Calculated properties

* Sr3Be2O5 (P21/c), holes: HSE06+SOC S at carrier concentration 1e+18 cm⁻³ and T = 600 K 754 μV K⁻¹, S at carrier concentration 1e+19 cm⁻³ and T = 600 K 556 μV K⁻¹, S at carrier concentration 1e+20 cm⁻³ and T = 600 K 359 μV K⁻¹, S at carrier concentration 1e+21 cm⁻³ and T = 600 K 175 μV K⁻¹
* LaInS3 (Pnma), electrons: HSE06+SOC S at carrier concentration 1e+18 cm⁻³ and T = 600 K -574 μV K⁻¹, S at carrier concentration 1e+19 cm⁻³ and T = 600 K -377 μV K⁻¹, S at carrier concentration 1e+20 cm⁻³ and T = 600 K -190 μV K⁻¹, S at carrier concentration 1e+21 cm⁻³ and T = 600 K -39 μV K⁻¹
* La2MoO6 (I-42m), electrons: HSE06+SOC S at carrier concentration 1e+18 cm⁻³ and T = 600 K -818 μV K⁻¹, S at carrier concentration 1e+19 cm⁻³ and T = 600 K -620 μV K⁻¹, S at carrier concentration 1e+20 cm⁻³ and T = 600 K -421 μV K⁻¹, S at carrier concentration 1e+21 cm⁻³ and T = 600 K -222 μV K⁻¹
* C16H16CdN6O8 (P-1), holes: HSE06+SOC S at carrier concentration 1e+18 cm⁻³ and T = 600 K 724 μV K⁻¹, S at carrier concentration 1e+19 cm⁻³ and T = 600 K 526 μV K⁻¹, S at carrier concentration 1e+20 cm⁻³ and T = 600 K 326 μV K⁻¹, S at carrier concentration 1e+21 cm⁻³ and T = 600 K 112 μV K⁻¹
* half-Heusler ThRhSb, electrons: r2SCAN+SOC (remark: The undoped crystal's own electrons and holes change the coefficient by 10 μV/K or more up to 10¹⁹ per cm³ at 900 K, and the second set's often at heavier doping and lower temperature too. Those values hang on the gap, and on giving electrons and holes the same relaxation time. HSE06 gives these bands a gap of 1.15 eV) S at carrier concentration 1e+18 cm⁻³ and T = 600 K -646 μV K⁻¹, S at carrier concentration 1e+19 cm⁻³ and T = 600 K -449 μV K⁻¹, S at carrier concentration 1e+20 cm⁻³ and T = 600 K -257 μV K⁻¹, S at carrier concentration 1e+21 cm⁻³ and T = 600 K -102 μV K⁻¹
* 2-MnP4 (P-1), electrons: r2SCAN+SOC (remark: The undoped crystal's own electrons and holes change the coefficient by 10 μV/K or more up to 10¹⁸ per cm³ at 600 K and up to 10¹⁹ at 900 K, and the second set's often at heavier doping and lower temperature too. Those values hang on the gap, and on giving electrons and holes the same relaxation time. r2SCAN usually makes a gap too narrow. HSE06 gives these bands a gap of 1.52 eV) S at carrier concentration 1e+18 cm⁻³ and T = 600 K -530 μV K⁻¹, S at carrier concentration 1e+19 cm⁻³ and T = 600 K -517 μV K⁻¹, S at carrier concentration 1e+20 cm⁻³ and T = 600 K -328 μV K⁻¹, S at carrier concentration 1e+21 cm⁻³ and T = 600 K -158 μV K⁻¹
* Lu3TaO7 (C2221), electrons: r2SCAN+SOC S at carrier concentration 1e+18 cm⁻³ and T = 600 K -725 μV K⁻¹, S at carrier concentration 1e+19 cm⁻³ and T = 600 K -527 μV K⁻¹, S at carrier concentration 1e+20 cm⁻³ and T = 600 K -332 μV K⁻¹, S at carrier concentration 1e+21 cm⁻³ and T = 600 K -155 μV K⁻¹
* indium titanate (Pnma), electrons: HSE06+SOC S at carrier concentration 1e+18 cm⁻³ and T = 600 K -438 μV K⁻¹, S at carrier concentration 1e+19 cm⁻³ and T = 600 K -245 μV K⁻¹, S at carrier concentration 1e+20 cm⁻³ and T = 600 K -89 μV K⁻¹